r²SCAN+rVV10 gives a surface O atom (bonded to H and Al; accepting an H bond from O, donating an H bond to O; level with the adsorbate-free surface's top heavy atom) beside intact adsorbed H2O on OH-terminated AlN(0001) with H2O replacing OH on one in four of the top Al atoms (coverage 1.00 per nm²) (remark: the slab has an unscreened polarization field; the surface is metastable, as it has a lower form) a bond length d(O-H) of 0.98 Å, a bond length d(O-Al) of 1.76 Å, a H-to-acceptor separation in the H bond donated to oxygen of 1.78 Å and a H···acceptor distance of the hydrogen bond accepted from O of 1.32 Å.
PBEsol on HSE06 geometries gives Sn on Hf's site next to Sn on Hf's site in monoclinic HfO2 (space group P21/c) (charge -1, spin 1/2, about C1 symmetry, nucleus: O with 3 Hf at 2.12 to 2.20 Å and 1 Sn at 2.36 Å, 2.36 Å from the atom with the most spin) (remark: this charge is never the stable one) a ¹⁷O A_iso of -45.4 MHz, a uniaxial hyperfine constant b of the oxygen-17 nucleus (A∥ = a + 2b) of -7.91 MHz and a ∫(ρ↑ − ρ↓) dV over the atom's Voronoi cell of 0.067 electrons.
r²SCAN+rVV10 predicts that OH on clean α-Al2O3(1-102) (coverage 0.82 per nm², intact) (remark: the gap nearly closes, so it's sensitive to the cell and method) has a slab deformation energy of 0.76 eV, an energy cost of distorting the adsorbate from its free geometry to its adsorbed geometry of 0.00 eV, an interaction energy between the deformed adsorbate and the deformed surface of -2.40 eV, a dispersion component of the adsorption energy from the nonlocal correlation functional of -0.10 eV, a ZPE change on adsorption of 0.13 eV and an ω_max of the adsorbate (harmonic) of 3550 cm-1.
r²SCAN+rVV10 gives the etch step SF4(g) → F (on 1 Mg) + SF3 (on 2 Mg and 1 O), with the surface's Mg-O parted (SF4 breaking its S-F bond) on bare (100)-oriented MgO substrate (1.41 nm² cell) (remark: charges from the smooth valence density) a Bader charge summed over all atoms from the incoming gas in the adsorbed-product configuration of -0.44 e.
r²SCAN on HSE06 geometries gives the vacancy–Ta complex (V_O–Ta_Hf) in HZO (space group Pc) (polar orthorhombic phase, Hf and Zr in alternate (001) planes, charge 0, spin 1/2, on the O site with 2 Hf and 2 Zr at a mean 2.19 Å, about C1 symmetry, nucleus: O with 2 Hf at 2.03 to 2.13 Å and 1 Zr at 2.16 Å, 3.5 Å from the atom with the most spin) a quadrupolar coupling constant χ of oxygen-17 of 1.24 MHz and a ∫(ρ↑ − ρ↓) dV over the atom's Voronoi cell of 0.017 electrons.
HSE06 ΔSCF on r²SCAN+rVV10 geometries gives a C atom (in C4H10AlO3; bonded to 2 H, O and C) of the adsorbed product of the step O-AlEt2* + O3 → O-AlEt(OOOEt)* (earlier: AlEt3 monomer binds at O-H and loses Et as C2H6) on α-cristobalite SiO2(101) with 4.9 single silanols per nm² (coverage 0.61 per nm²) (remark: its lab check passed, but had no case like this; the product may have lower forms) a binding energy E_b of the carbon 1s level with respect to the vacuum level of the surface without adsorbates (calibrated to one measured line) of 291.44 eV.
r2SCAN meta-GGA gives a Si vacancy plus 2 H atoms near the interface of Si3N4 on an Si(001) substrate (1.2 Å into the Si from interface 1) (remark: one site in one model; includes a wider rearrangement of the stack; the carrier is trapped on other atoms nearby; not checked against measurements) a passivation reaction energy referenced to molecular H2 (E_F at Si mid-gap, negative = exothermic) of -1.68 eV.
r2SCAN meta-GGA gives w-Zn0.67Mg0.33O with 2.08% Si and 2.08% compensating vacancies on the cation sublattice (stress-free, one quasi-random Zn30Mg16SiO48 cell) (remark: the same calculation in r2SCAN+rVV10 missed its lab check) an in-plane optical dielectric constant (perpendicular to c) of 3.58 and an optical dielectric constant along the c-axis of 3.64.
DFT (PBEsol) gives the Co–vacancy pair (V_Ta–Co_Ta) in bcc tantalum (in the lowest form on its migration path) an on-site magnetic moment of the solute of 0.0 μ_B and a change in total magnetic moment due to the defect of 0.0 μ_B.
RPBE on r²SCAN geometries gives a single interstitial Au atom in a-TaB2 (relaxed from the largest voids, mean over sites) (remark: the same calculation in r2SCAN missed its lab check; a learned potential made the glass; other atoms move most in some hops; single hops understate the barrier to diffusion) a lowest barrier for a single hop of 1.97 eV and an E_sol at the saddle point of the easiest hop, referenced to bulk Au of 4.01 eV.
RPBE on rescaled rev-vdW-DF2 geometries gives H at a subsurface interstitial site of Cu(100) (the most weakly bound atom of an adsorbed layer of 15.4 H atoms/nm² (9 per cell), with the others left on the surface, most stable site up to 2.15 Å deep) (remark: the same calculation in rev-vdW-DF2 missed its lab check on pure metals; a host atom moved far off its site; metastable, as a structure with another adatom moved lies lower) an E − E(H on surface) of -0.20 eV.
DD-RSH-CAM predicts that Mn on the Ge site in alpha-quartz germania (remark: this method missed its lab check) has a minimum stable charge q_min of -2 e.
r2SCAN meta-GGA predicts that the recoil ejection of SiH from the surface of H-Si(111) with one Si-H bond on each topmost Si atom (kick 50° from the outward normal at a random open azimuth to the group SiH as a whole, which has 3 Si-Si bonds to the surface and whose Si lies 1.50 Å below the highest atom, 1.15 nm² cell at 0 K) (remark: this method missed its lab check on differences between elements' cohesive energies) has a rigid separation energy of neutral SiH from the surface (no atoms relaxed) of 6.95 eV.
r²SCAN+rVV10 gives the reaction B-N + HBr → B-Br + H-N of one molecule with one B-N bond in amorphous sp²-bonded BN (at one 1.48 Å bond picked as typical, with the attacked B bonded to 3 N, and the leaving N to 3 B at angles of 105° and 108° to the bond) (remark: barely checked against measurements; the glass is a bond-switching model; probably about 0.2 eV too low, to judge by coupled cluster on molecules; the highest of 3 saddles) a transition-state energy relative to the gas-phase molecule and pristine glass of 2.28 eV and a reaction barrier measured from the molecule's most stable state beside the bond of 2.31 eV.
PW6B95-D3(BJ)//ωB97X-D3(BJ) predicts that the gas-phase protolysis Pt(CH3)2CpI + HI → Pt(CH3)CpI2 + CH4 (remark: the same calculation in ωB97M-V missed its lab check on activation energies) has a relative enthalpy ΔH of the singlet TS in step 2 of 2 at 298 K (separated reactants as zero) of 83.2 kJ/mol.
r2SCAN meta-GGA predicts that an O vacancy with added F near the interface of HfO2/SiO2 on Si(001) (0.1 Å into the amorphous SiO2 from interface 1, the upper (001) face of Si against SiO2) (remark: one site in one model; shallow levels aren't counted) has a q(E_F = E_VBM), Si of 1 e and a thermodynamically stable charge state for E_F at the Si CBM of -1 e.
DFT (PBEsol) predicts that a freestanding 0.4-nm-thick (111)-oriented thin film of cubic nickel (space group Fm-3m) (2 atomic layers, 300 K, current along [1-21]) (remark: not checked against measurements) has a width-normalised Sharvin conductance G_Sh/W of 8.39 G₀/nm, a ballistic conductance per unit cross-sectional area of 1.63 ×10¹⁵ S/m², a ballistic conductance per area normalized to the bulk value of 0.857, a conductivity normalised by its bulk value at the same constant τ of 0.962 and a majority-spin fraction of the ballistic conductance of 33 %.
r2SCAN meta-GGA gives a Zn atom (bonded to 4 O; 3.13 Å from the defect) at interstitial H (charge +1; as a hydroxyl; nearest metals Ga at 2.5 Å, In at 2.6 Å, In at 2.7 Å, Ga at 2.9 Å and Zn at 3.0 Å) in non-crystalline In–Ga–Zn oxide with [In]:[Ga]:[Zn] = 1:1:2 (remark: not checked against measurements; a learned potential made the glass; without the cell's charged background, about 0.2 eV higher per unit of positive charge; with the core hole its sign may differ) a Zn 1s binding energy shift without final-state effects, relative to the Zn average in the defect-free film of -0.21 eV and an initial-state contribution to the Zn 1s binding energy shift, referenced to the same atom with no defect present of -0.05 eV.
PBEsol ΔSCF on r²SCAN+rVV10 geometries predicts that a Zn atom (bonded to 2 Ge of the surface) of the adsorbed product of the step ZnEt* → Zn* + Et* (earlier: ZnEt2 dissociates at its bond to Et) on clean Ge(100)-p(2×2) surface with asymmetric dimers (coverage 0.78 per nm²) (remark: its lab check passed, but had no case like this; its calibration, in a metal, may not carry over; the product may have lower forms) has a binding energy E_b of the zinc 2p3/2 level with respect to the vacuum level of the surface without adsorbates (calibrated to one measured line) of 1026.78 eV.
PBEsol ΔSCF on r²SCAN geometries predicts that the Li–Zn complex (Li_i–Zn_Ga) in monoclinic gallium(III) oxide (charge 0, on the Ga site with 6 O at 1.94 to 2.07 Å, atom: O with 2 Ga at 1.81 Å and 1 Zn at 1.91 Å, 1.9 Å from the defect) (remark: such values missed their lab check) has an O 1s XPS chemical shift vs. the equivalent site in the defect-free crystal of -0.36 eV and an O 1s BE shift referenced to the mean over O sites in the pristine host of -0.26 eV.
HSE06 hybrid DFT gives a Si dangling bond (backed by three Si, a centre of the Pb family) with added H near the interface of SiO2/Si(001) (model 2) (1.1 Å into the Si from interface 1) (remark: one site in one model; a lower structure may be missing; this method missed its lab check) an energy released on binding a free H atom, with the defect in charge state 0 both before and after of 3.34 eV, a binding energy referenced to a single H atom in vacuum (p-type limit with E_F at the Si VBM, positive for exothermic binding) of 3.34 eV, a binding energy relative to an isolated H atom with the Fermi level at Si midgap (positive = bound) of 3.34 eV and an energy gained on binding a free hydrogen atom when the Fermi level lies at the conduction band minimum of silicon of 3.21 eV.
transition-state theory on r²SCAN+rVV10 predicts that the reaction AsH2C(CH3)3(g) → AsHC(CH3)3* + H* (dissociative adsorption; AsHC(CH3)3 goes to the Ga atom and H to the As atom) at two top atoms that face each other across a trough (bare Ga and bare As) on clean GaAs(110) (1.35 nm² cell) (remark: this method missed its lab check on barriers) has a base-10 logarithm of the rate constant (s⁻¹) at 400 °C, with the adsorbed state as the initial state of 8.8, a base-10 logarithm of the rate constant (s⁻¹) at 550 °C, with the adsorbed state as the initial state of 9.5 and a base-10 logarithm of the rate constant (s⁻¹) at 700 °C, with the adsorbed state as the initial state of 10.0.
rev-vdW-DF2 gives the reaction Hf(CH3)2Cp2* + H* → Hf(CH3)2(Cp)* + CpH* on Hf/N-terminated HfN(100) (remark: the saddle is only one stage's, and another may be higher; DFT didn't follow the whole path) a hafnium-carbon distance in the activated complex (bond being broken) of 2.52 Å, a C-H bond length in the transition state (forming bond) of 1.55 Å, a transition-state imaginary-mode wavenumber with immobile slab atoms, sign dropped of 1245 cm-1, a net Bader charge on the adsorbate in the activated complex of -1.26 e and a change in forward activation energy on including zero-point energy of -0.09 eV.
r2SCAN meta-GGA gives Y on Hf's site next to interstitial H in HfSiO4 (space group I41/amd) (charge 0, atom: Y with 8 O at 2.15 to 2.40 Å and 1 H at 2.53 Å, part of the defect) a ground-state Bader charge of Y of 2.28 e.
HSE06 hybrid DFT gives Cd on the In site in bixbyite indium(III) oxide (charge 0, spin 1/2, on the In site with 6 O at a mean 2.19 Å, about C2 symmetry, nucleus: In with 6 O at 2.13 to 2.24 Å, 2.24 Å from the atom with the most spin, mean of 2 alike) a ∫(ρ↑ − ρ↓) dV over the atom's Voronoi cell of -0.004 electrons, a spin-up minus spin-down s occupation in the atom's PAW sphere of -0.003 electrons and a net p-electron spin within the atom's projector augmented-wave sphere of -0.003 electrons.
harmonic transition-state theory on RPBE//rev-vdW-DF2 gives the reaction IrCl3* → IrCl2* + Cl* on Ir(111) precovered with 15.5 Zn per nm² (1.03 nm² cell) (remark: it may split as it lands; may be too fast, as any rise to the separated fragments isn't counted) a log₁₀ of the forward rate constant k_f (s⁻¹) at 200 °C of 9.2, a log₁₀ of the forward rate constant k_f (s⁻¹) at 300 °C of 9.8 and a log₁₀ of the forward rate constant k_f (s⁻¹) at 400 °C of 10.2.
optB88-vdW//rev-vdW-DF2 gives the reaction CH3CH2OH* → CH2CH2OH* + H* on Mo(110) precovered with 10.7 O per nm² (1.12 nm² cell) (remark: the same calculation in rev-vdW-DF2 missed its lab check on clean surfaces' barriers; the layer has a lower arrangement that the search missed; the layer rearranges into a higher form than its reference, and a lower one may exist; any barrier to entering the layer is left out) an E_a,app (from the gas-phase reactant) of -0.11 eV.
rev-vdW-DF2 predicts that TMGa on the bare TaC(100) surface (coverage 0.78 per nm², intact) (remark: the same calculation in r2SCAN+rVV10 missed its lab check) has an E_slab+ads − E_slab − E_ads,free of -1.34 eV.
r²SCAN with half a core hole predicts that an O atom (neighbours Ga at 1.82 Å (which has 4 O), Ga at 1.83 Å (4 O), In at 2.32 Å (6 O)) in non-crystalline In–Ga–Zn oxide with [In]:[Ga]:[Zn] = 2:3:1 (defect-free, quenched sample 5, 1 eV broadening, energy scale calibrated to ZnO's measured peak) (remark: such values missed their lab check; a learned potential made the glass) has an O K-edge absorption threshold (taken at a cross-section of 0.25 Mb) of 532.63 eV, a center of gravity of the O K-edge absorption from 528 to 548 eV of 538.78 eV, a location of the 1st of 3 maxima in the O K-edge absorption cross-section of 534.8 eV, an energy position of oxygen K-edge XANES peak 2 of 3 of 536.5 eV and an energy of the 3rd of 3 absorption maxima at the oxygen K edge of 538.4 eV.
rev-vdW-DF2 predicts that SiCl2F2* → SiClF2* + Cl* on Si-terminated ZrSi2(021) (c < a < b) (remark: not checked against measurements) has a reaction energy at infinite separation of the adsorbed species of -1.53 eV.
LC-ωPBE-D3(BJ)/SMD//B3LYP-D4 gives the aqueous cleavage of the Si-O bond of Si(NH2)2(OH)-OSiH3 (a cluster model of silicon oxynitride) by OH⁻ with N(CH3)4⁺ (3 further explicit waters, etchant at 1 mol/L, its parts already together, associative path) (remark: this method missed its lab check; the change with temperature is unreliable) a per-bond log10 TST rate (rate in s⁻¹) for 1 M preassociated etchant at T = 80 °C of 4.0.
r²SCAN+rVV10 gives the reaction As(CH3)3(g) → As(CH3)2* + CH3* (dissociative adsorption; As(CH3)2 goes to the P atom and CH3 to the Ga atom) at two bonded surface atoms (bare Ga and bare P) on clean GaP(110) (1.25 nm² cell) a TS bond length of the new As-P bond of 2.92 Å, a TS bond length of the new C-Ga bond of 2.09 Å and a TS bond length of the scissile As-C bond of 2.74 Å.